According to SCAN, Ti2FeRe (P4/mmm) has a calculated Eg of 0.00 eV.